Compound & Symmetry & Case & experiment & Theory & Remark & Work function [eV] \\
\hline
ZnCuHf(112̄0) slab & P6̄m2 & 8.6 Å thick & - & r²SCAN+SOC & - & 4.5 \\
yttrium disilicide (YSi₂) & - & (101̄1) thin film, thickness ≈ 8 Å, Ga substituted for the outermost Si & - & DFT-PBEsol & - & 4.1 \\
In₃CuAg₃(101̄0) slab & P6₃/mmc & 14.4 Å thick & - & HSEsol & - & 4.1 \\
B20 nickel monosilicide(001) slab & - & 6.7 Å thick & NiSi (Pnma): work function = 4.82 eV & r²SCAN+rVV10 & - & 4.7 \\
PtB & I4/mmm & (100) surface, 7.6 Å film & - & DFT-HSE06 & - & 5.1 \\
InPd₂Ti(110) slab & Fm3̄m & 11.2 Å thick & - & optB88-vdW & - & 4.5 \\
TaIrAl & P-62m & (10-10) surface, 12.8 Å film & - & DFT-r2SCAN & - & 4.5 \\
InPdTi & - & (101̄0) thin film, thickness ≈ 8 Å, Zn substituted for the outermost In & - & DFT-PBEsol & - & 4.8 \\
Ag₂LaCa₂Ge₂(112̄0) slab & R3̄m & 6.8 Å thick & - & DFT-PBEsol & - & 3.3 \\
Ca3YZr2N6 & C2/m & (010) surface, 10.0 Å film & - & DFT (LDA) & - & 3.7 \\
YSc4AlN6 & C2/m & (100) surface, 4.7 Å film & - & DFT-HSE06 & - & 3.0 \\
ZnRu₅Ta₄(110) slab & P4/mmm & 6.7 Å thick & - & DFT-PBEsol & - & 4.8 \\
GeSiCSn & Pmm2 & (100) surface, 12.6 Å film & - & r²SCAN+SOC & - & 4.8 \\
Pd2AsTe & P21/c & (010) surface, 6.4 Å film & - & DFT-r2SCAN & - & 5.0 \\
Al₅Ti(100) slab & C2/m & 11.7 Å thick & - & v2-sregTM & - & 4.1 \\
LaYO2 & - & (11-20) film, about 13 Å thick (on the ordered crystal's own axes) & - & rMS-RPBEl & - & 2.2 \\
AlNiGd(101̄0) slab & P6̄2m & 17.7 Å thick & - & HISS & - & 2.9 \\
GaGe₂Sb(110) slab & I4̄2d & 6.3 Å thick & - & DFT-HSE06 & doubtful & 4.8 \\
TlK & - & (112̄0) thin film, thickness ≈ 11 Å, In substituted for the outermost Tl & - & DFT-r2SCAN & - & 2.5 \\
AlTaSi(0001) slab & P3₂12 & 11.2 Å thick & - & MS-B86bl & - & 3.9 \\
Al₃Ni₇(010) slab & C2/m & 5.4 Å thick & - & optPBE-vdW & - & 4.9 \\
uranium diboride (UB₂) & P6/mmm & (112̄0)-oriented surface, 10.7 Å thick & UB2 (P6/mmm): work function = 3.3 eV (extrapolated to 0 K from linear high-temperature dependence) & PBEsol+SOC & - & 3.7 \\
CaSrSi₄(100) slab & I4̄m2 & 4.3 Å thick & - & DFT-PBEsol & - & 3.3 \\
Ru₇Mo(112̄0) slab & P6̄m2 & 4.1 Å thick & - & HISS & - & 4.2 \\
Sn₄S₅(001) slab & I4/m & 8.3 Å thick & - & DFT-r2SCAN & - & 4.7 \\
NiCo₂W & - & (100) thin film, ~9 Å thick ({110} of the parent tetragonal lattice), outermost Co replaced by Pt & - & DFT-PBEsol & - & 5.4 \\
Co₂SrGeN(100) slab & Cmcm & 5.8 Å thick & - & DFT-r2SCAN & - & 3.7 \\
NiPdFe₂(100) slab & I4/mmm & 3.6 Å thick & - & DFT-r2SCAN & - & 4.3 \\
AgPdPt₂Mg₄(112̄0) slab & R3̄m & 9.0 Å thick & - & DFT-r2SCAN & - & 4.1 \\
Ni₂YSiP(100) slab & I4mm & 7.7 Å thick & - & HSEsol & - & 4.2 \\
PdRh₂La₂ & - & (100) thin film, thickness ≈ 9 Å, indices referred to the ordered cell, Pr substituted for the outermost La & - & DFT-PBEsol & - & 3.4 \\
Cr₂ReO₆(100) slab & P4₂/mnm & 9.0 Å thick & - & r²SCAN+rVV10 & - & 5.8 \\